Simulation summary

An O atom (neighbours Zn at 1.93 Å (which has 4 O), Zn at 1.97 Å (4 O), Zn at 2.00 Å (4 O), Zn at 2.01 Å (5 O); 3.9 Å from the defect) at an O vacancy holding one H (charge -1; as H on metal; the missing O was bonded to 1 In, 2 Ga and 1 Zn; nearest metals Ga at 1.8 Å, In at 2.5 Å, Ga at 2.5 Å, Zn at 2.7 Å and Zn at 2.9 Å) in InGaZnO4 (amorphous, low density, 5.53 g/cm³) was studied in HSE06 ΔSCF on r²SCAN geometries (remark: not checked against measurements; a learned potential made the glass; it may ionize in a larger cell; metals trap two of the electrons, and in HSE06 such forms are almost never as stable as charge +1; includes a lasting rearrangement of the glass; without the cell's charged background, about 0.2 eV higher per unit of positive charge), where its core-level O 1s binding-energy shift (relative to its element's mean in the defect-free film) equals -0.55 eV.